With EAM (force field), we obtain for CoPt4Cu3 (P1) a volume of 13.1 Å³ per atom.

With HSE06 hybrid DFT, we obtain for the (010) surface of Au8Ag3Al2 (Cmmm) (22.4 Å film) a calculated band gap of 0.00 eV.

Calculations on PtLa₄ (No. 87) with DFT (PBEsol) yield a density of states within about 0.4 eV of the Fermi level of 1.270 states/eV per atom.

With HSE03, we obtain for cobalt diselenide (1 0 0) (No. 12) (8.8 Å film) a calculated band gap of 0.00 eV. Measurements on bulk CoSe2 (phase not stated) find a band gap of 0 eV (a metal, no gap).

With r2SCAN meta-GGA, we obtain for VTiGe (1 0 0) (No. 129) (10.6 Å film) a surface energy of 2.54 J/m².

With r2SCAN meta-GGA, we obtain for AlFe₄VSi₂ (11-20) (No. 166) (5.9 Å film) a work function of 4.85 eV.

With HSE12, we obtain for the (101) surface of Mg4Pd5Cu (P4/mmm) (12.3 Å film) (remark: doubtful: it includes the strain energy of another functional's geometry) a surface energy of 1.52 J/m².

Calculations on the (10-10) surface of ThPtIn (P-62m) (13.0 Å film) with HSE06 hybrid DFT yield a work function of 3.22 eV.

Calculations on a neutral barium-site vacancy (20-fold site) in Cu₂Pt₇Ba₃ (No. 166) (36-atom cell) with r2SCAN+SOC yield a density of states within about 0.4 eV of the Fermi level of 0.465 states/eV per atom.

Calculations on MgRh2PdB (P4/mmm) with OFR2 yield a density of states within about 0.4 eV of the Fermi level of 0.771 states/eV per atom.

Calculations on a substitutional bismuth impurity at the selenium site (site 1 of 2) in 3R-niobium(IV) selenide (No. 160) (1 in 32) with r2SCAN+SOC (remark: doubtful: it includes the strain energy of another functional's geometry) yield a substitution energy of 1.65 eV.

Calculations on CoFe₂Mn₂ (0 1 0) (No. 69) (7.9 Å film) with SOGGA yield a net magnetic moment of 1.85 μB per atom.